{"formula": "rock-salt phase of MgO", "case": "pseudomorphic (111) layer on TiN, R-3m symmetry", "xc": "r²SCAN+rVV10", "remark": "not checked against measurements; functionals give different space groups", "mean magnesium–ligand distance [angstrom]": 2.104, "minimum bond length around Mg [angstrom]": 2.104, "Mg-site ECoN": 6, "max. Mg displacement from ideal site [angstrom]": 0.00, "max. O displacement from ideal site [angstrom]": 0.00}
{"formula": "(Mg, F) co-doped anatase TiO2 (1 Mg_Ti + 2 F_O in 16 f.u.)", "case": "minimum-energy configuration among those examined, symmetry C2, at zero applied stress", "xc": "r²SCAN+rVV10", "remark": "not checked against measurements", "mean magnesium–ligand distance [angstrom]": 1.976, "Mg-site ECoN": 5.8, "mean titanium–ligand distance [angstrom]": 1.941, "Ti-site ECoN": 5.9}
{"formula": "(111)-oriented rock-salt MgO/BeO superlattice", "case": "period of 2 + 1 cation planes, relaxed to zero stress, Pc symmetry", "xc": "r²SCAN+rVV10", "remark": "not checked against measurements; the rock-salt cell is probably only metastable; the rock-salt cell is far from its ideal form; functionals give different space groups", "mean magnesium–ligand distance [angstrom]": 2.056, "minimum bond length around Mg [angstrom]": 1.980, "Mg-site ECoN": 5.2, "max. Mg displacement from ideal site [angstrom]": 0.23, "mean beryllium–ligand distance [angstrom]": 1.565, "minimum bond length around Be [angstrom]": 1.496}
{"formula": "Be-substituted rocksalt MgO (1 Be_Mg per 16-f.u. cell)", "case": "(111) film, +2% epitaxial strain, Cm phase", "xc": "r²SCAN+rVV10", "remark": "not checked against measurements", "mean magnesium–ligand distance [angstrom]": 2.109, "minimum bond length around Mg [angstrom]": 2.025, "Mg-site ECoN": 5.9, "max. Mg displacement from ideal site [angstrom]": 0.10, "mean beryllium–ligand distance [angstrom]": 1.650, "minimum bond length around Be [angstrom]": 1.642}
{"formula": "Mg-doped rutile TiO2 with 1 Mg replacing Ti and 1 O vacancy per 8 formula units", "case": "lowest-energy config. found, (110) film, ε_biaxial = -2%, SG Cm", "xc": "r²SCAN+rVV10", "remark": "not checked against measurements; for one orientation of the dopants", "mean magnesium–ligand distance [angstrom]": 1.957, "minimum bond length around Mg [angstrom]": 1.928, "Mg-site ECoN": 4.9, "max. Mg displacement from ideal site [angstrom]": 0.12, "mean titanium–ligand distance [angstrom]": 1.911, "minimum bond length around Ti [angstrom]": 1.730}
{"formula": "Be-substituted rocksalt MgO (1 Be_Mg per 16-f.u. cell)", "case": "(001) film coherently strained to NbN, space group Cm", "xc": "r²SCAN+rVV10", "remark": "not checked against measurements", "mean magnesium–ligand distance [angstrom]": 2.116, "minimum bond length around Mg [angstrom]": 1.985, "Mg-site ECoN": 5.5, "max. Mg displacement from ideal site [angstrom]": 0.14, "mean beryllium–ligand distance [angstrom]": 1.646, "minimum bond length around Be [angstrom]": 1.637}
{"formula": "(110)-oriented rock-salt MgO/CaO superlattice", "case": "2 and 2 cation planes in turn, stress-free, space group Pmmn", "xc": "r²SCAN+rVV10", "remark": "not checked against measurements", "mean magnesium–ligand distance [angstrom]": 2.169, "minimum bond length around Mg [angstrom]": 2.096, "Mg-site ECoN": 5.7, "max. Mg displacement from ideal site [angstrom]": 0.06, "mean calcium–ligand distance [angstrom]": 2.319, "minimum bond length around Ca [angstrom]": 2.291}
{"formula": "180° ferroelectric domain wall lying in the (31-40) plane of wurtzite MgTe", "case": "IDB* structure, kink-kink separation 3.5 cells, kink-mediated wall motion using the existing kinks", "xc": "r²SCAN+rVV10", "mean bond distance around Mg atoms in the domain interior [angstrom]": 2.789, "mean bond length dav of Mg in the domain-wall layer [angstrom]": 2.788, "average Mg bond length in the activated state for wall propagation [angstrom]": 2.784}
{"formula": "wurtzite MgO with 8 Be for Mg in 16 formula units", "case": "single SQS, zero stress, space group P1", "xc": "r²SCAN+rVV10", "remark": "not checked against measurements; the wurtzite cell's phonons weren't tested", "mean magnesium–ligand distance [angstrom]": 1.959, "Mg-site ECoN": 4.2, "mean beryllium–ligand distance [angstrom]": 1.653, "Be-site ECoN": 3.7}